According to transition-state theory on HSE06-D3(BJ)//r2SCAN+rVV10, the reaction Ru(tmm)(CO)3 → Ru(tmm)(CO)2* + CO (Ru(tmm)(CO)3 = tricarbonyl(trimethylenemethane)ruthenium) at a full inhibitor layer of tris(dimethylamino)(methyl)silane (bound by SiMe(NMe2)3 + H* → SiC5H15N2* + C2H7N; 1.4 per nm²), less one molecule per cell, on amorphous SiO2 with 4.1 OH per nm² (1.45 nm² cell, gas at 10 Pa) (remark: not checked against measurements; an unconfirmed saddle; one patch of a glass that a learned potential made; the slab has a lower form; with estimated vibrations) has a log10 of the net rate per site in s⁻¹, ignoring competing reactions (150 °C) of -14.6, a log10 of the net rate per site in s⁻¹, ignoring competing reactions (250 °C) of -12.2 and a log10 of the net rate per site in s⁻¹, ignoring competing reactions (350 °C) of -10.5.

According to r2SCAN, a Zn atom (bonded to 4 O; 3.62 Å from the defect) at interstitial H (charge -1; as H on metal; nearest metals Zn at 1.6 Å, Ga at 1.8 Å, Ga at 2.7 Å, In at 3.1 Å and Ga at 3.3 Å) in amorphous InGaZnO₄ (remark: such values missed their lab check; a learned potential made the glass; usually not the lowest form at this charge) has a quadrupole coupling C_Q of ⁶⁷Zn of 27.4 MHz and a field-gradient asymmetry η of 0.38.

At the transition-state theory on rev-vdW-DF2//r2SCAN+rVV10 level, the reaction Hf(NMe2)4 → C8H23HfN4* + H* (by C-H scission; Hf(NMe2)4 = tetrakis(dimethylamido)hafnium) on clean (0001) facet of Ru (cell footprint 1.01 nm², gas pressure set to 10 Pa) (remark: this method missed its lab check on sticking probabilities; crowded by its periodic images) shows a log10 of the net rate per site in s⁻¹, ignoring competing reactions (150 °C) of 4.1, a log10 of the net rate per site in s⁻¹, ignoring competing reactions (250 °C) of 4.1, a log10 of the net rate per site in s⁻¹, ignoring competing reactions (350 °C) of 4.0 and a log10 of the net rate per site in s⁻¹, ignoring competing reactions (450 °C) of 4.0.

According to r2SCAN+rVV10, the reaction O-H* + Mo(NtBu)2(NMe2)2 → O-Mo(NtBu)2(NMe2)* + HNMe2 (Mo(NtBu)2(NMe2)2 = bis(tert-butylimido)bis(dimethylamido)molybdenum) at a full inhibitor layer of aniline (bound by aniline + OH* → C6H6N* + H2O; 4.5 per nm²) on a-Al₂O₃ with a surface OH coverage of 7.2 per nm² (cell footprint 1.11 nm²) (remark: not checked against measurements; a surface atom is drawn up, over an unknown barrier; crowded by its periodic images; from a constrained structure, not a true saddle; one patch of a glass that a learned potential made; the slab has a lower form) has an activation barrier (from the adsorbed state) of 10.39 eV.

At the HSE06 ΔSCF on r2SCAN+rVV10 geometries level, a C atom (bonded to O and Mo, and to O of the surface) of intact adsorbed Mo(CO)6 on bare, unpassivated (1̄11) surface of the monoclinic polymorph of HfO₂ (surface coverage 0.76 nm⁻²) (remark: not checked against measurements; less sure, as electrons probably drifted into a level that the hole pulls down) shows a core-level C 1s binding-energy shift (relative to C bonded to O and Mo in gaseous hexacarbonylmolybdenum) of -1.39 eV.